Calculated properties

Calculations on PbZrBa2O6 (P4/mmm) with WC yield a bulk elastic modulus of 138 GPa.
With LAK, we obtain for VHfO4 (P-4m2) (remark: doubtful: it includes the strain energy of another functional's geometry) an enthalpy of formation of -3.16 eV/atom.